Simulation summary

We ran WC on Au2 Mg2 Y1 [I4/mmm, tetragonal] and found that its density of states within about 0.2 eV of the Fermi energy is 0.524 states/eV per atom.
When a sheet of HfTaS2Se2 [Cm] (2 layers) is calculated with HSE06+D3(BJ), the density of states within about 0.2 eV of the Fermi energy is 0.309 states/eV per atom.
When a (101)-oriented Fe1 Rh1 Ti4 surface [P4/mmm, tetragonal] (11.4 Å slab) is calculated with r2SCAN+rVV10, the density of states within about 0.2 eV of the Fermi energy is 0.842 states/eV per atom.
When a (110)-oriented Co3 Mn4 Ni1 surface [P4/mmm, tetragonal] (10.0 Å slab) is calculated with DFT (r2SCAN), the density of states within about 0.2 eV of the Fermi energy is 0.600 states/eV per atom, the spin polarisation near the Fermi level is 39.98 % and the largest local magnetic moment (spin contribution) is 3.831 μB.
When a (110)-oriented Ba1 Cu4 P2 surface [C2/m, monoclinic] (7.6 Å slab) is calculated with r2SCAN+SOC, the density of states within about 0.2 eV of the Fermi energy is 0.279 states/eV per atom.
We ran rev-vdW-DF2 on a (010)-oriented Al5 Ti1 surface [C2/m, monoclinic] (12.8 Å slab) and found that its density of states within about 0.2 eV of the Fermi energy is 0.578 states/eV per atom.
When Al3 Ti2 [I4/mmm, tetragonal] is calculated with TASK, the density of states within about 0.2 eV of the Fermi energy is 0.726 states/eV per atom.
When a (101)-oriented Cu4 Ni2 Sc1 surface [I4/mmm, tetragonal] (11.2 Å slab) is calculated with DFT (LDA), the density of states within about 0.2 eV of the Fermi energy is 0.638 states/eV per atom.
When a (11-20)-oriented Au3 In3 Pd1 Sn3 surface [P3m1, trigonal] (6.7 Å slab) is calculated with DFT (r2SCAN), the density of states within about 0.2 eV of the Fermi energy is 0.489 states/eV per atom.
We ran DFT-PBEsol on a (010)-oriented In1 Ti4 surface [Immm, orthorhombic] (7.8 Å slab) and found that its density of states within about 0.2 eV of the Fermi energy is 1.814 states/eV per atom.
We ran DFT-PBEsol on a (110)-oriented Ga2 Mg1 surface [I4/mmm, tetragonal] (4.3 Å slab) (remark: doubtful) and found that its density of states within about 0.2 eV of the Fermi energy is 0.461 states/eV per atom.
We ran DFT (r2SCAN) on a (110)-oriented Au1 Ca1 In1 Mg1 surface [Cmc2₁, orthorhombic] (8.2 Å slab) (remark: doubtful) and found that its density of states within about 0.2 eV of the Fermi energy is 0.514 states/eV per atom.
When a (110)-oriented Al3 Mn1 Ni2 surface [P4/mmm, tetragonal] (4.0 Å slab) is calculated with HSE12, the density of states within about 0.2 eV of the Fermi energy is 0.376 states/eV per atom, the spin polarisation near the Fermi level is -19.50 % and the largest local magnetic moment (spin contribution) is 4.078 μB.
When a film, in (0001) orientation, of Li2 Ni1 O2 (approx. thickness 10 Å, Na instead of the outermost Li) is calculated with OFR2, the density of states within about 0.2 eV of the Fermi energy is 0.422 states/eV per atom, the spin polarisation near the Fermi level is 72.18 % and the largest local magnetic moment (spin contribution) is 1.420 μB.
We ran hybrid DFT (HSE06) on a (010)-oriented Bi3 Se3 Te1 surface [P2₁/m, monoclinic] (6.1 Å slab) and found that its density of states within about 0.2 eV of the Fermi energy is 0.216 states/eV per atom.
We ran r2SCAN+D3(BJ)-ATM+SOC on a (101)-oriented Nb2 Pt1 surface [I4/mcm, tetragonal] (6.0 Å slab) and found that its density of states within about 0.2 eV of the Fermi energy is 1.056 states/eV per atom.
When a two-dimensional structure of 1T-PdSe₂ (4 ML) is calculated with HSE06+D3(BJ), the density of states within about 0.2 eV of the Fermi energy is 0.270 states/eV per atom.
When the (10-10) surface of SrAu2AgZn2 [P-3m1] (15.4 Å film) is calculated with HSE12s, the density of states within about 0.2 eV of the Fermi energy is 0.334 states/eV per atom.
We ran DFT (r2SCAN) on a film, in (100) orientation, of Cu1 La1 Ni1 Si2 (slab thickness of about 8 Å, surface indexed in the ordered cell) and found that its density of states within about 0.2 eV of the Fermi energy is 0.581 states/eV per atom.
We ran DFT (LDA) on a (001)-oriented Ba3 Pd2 Zn4 surface [C2/m, monoclinic] (8.8 Å slab) (remark: doubtful) and found that its density of states within about 0.2 eV of the Fermi energy is 0.625 states/eV per atom.
We ran DFT-PBEsol on a (100)-oriented Co1 Fe2 Ni2 Pd1 surface [C2/m, monoclinic] (11.3 Å slab) and found that its density of states within about 0.2 eV of the Fermi energy is 1.027 states/eV per atom, its spin polarisation near the Fermi level is -64.36 % and its largest local magnetic moment (spin contribution) is 2.975 μB.
When a (100)-oriented Ge2 O1 Sc4 surface [I4/mmm, tetragonal] (8.3 Å slab) is calculated with hybrid DFT (HSE06), the density of states within about 0.2 eV of the Fermi energy is 0.714 states/eV per atom.
We ran DFT (r2SCAN) on Al1 Mg1 Ni2 [P4/mmm, tetragonal] and found that its density of states within about 0.2 eV of the Fermi energy is 0.519 states/eV per atom and its average Fermi velocity is 4.927 10⁵ m/s.
We ran hybrid DFT (HSE06) on a film, in (100) orientation, of Au1 Pd1 (t_film ≈ 9 Å, surface ∥ parent {0001}_hex, Ag replacing the outermost Au) and found that its density of states within about 0.2 eV of the Fermi energy is 0.389 states/eV per atom.